reaction H2* → 2 H* on Si-terminated MnP-type RhSi(011) (axes b < a < c) precovered with 15.2 H per nm², 1.58 nm² cell | r²SCAN+rVV10//rev-vdW-DF2 (remark: the same calculation in rev-vdW-DF2 missed its lab check on clean surfaces' barriers) | activation energy from the adsorbed reactant 0.22 eV | reverse E$_a$ relative to isolated adsorbed products 0.14 eV | transition-state destabilisation relative to the clean surface, both energies referenced to the gas (positive = less stable) 0.08 eV